Computed values

Within DFT (PBEsol), SnWS₅ (tin tungsten sulfide) (C2) (+4.5% shear strain between [010] and [100]) (remark: doubtful: the cells may differ in a second way, such as a distortion that only some of them made, so their differences needn't come from the stated change) is found to have a hole mass (harmonic mean over directions) of 0.914 m_e, an energy relative to the unstrained cell of -0.958 meV/atom and a shear stress of -0.013 GPa.
Sr₂ZrHfO₆ (strontium zirconium hafnium oxide) (P4/mbm) was studied in DFT (PBEsol) (remark: doubtful), where its hole mass (harmonic mean over directions) equals 2.603 m_e.
Within r2SCAN+D3(BJ), chromium trioxide (CrO₃) (Ama2) (+3% uniaxial strain along [100]) (remark: doubtful) is found to have a hole mass (harmonic mean over directions) of 2.120 m_e.
Within DFT (PBEsol), wurtzite ZnSe (P63mc) is found to have a hole mass (harmonic mean over directions) of 0.258 m_e. As measured, ZnSe (zincblende, F-43m) has a hole mass of 0.6 m_e (300 K).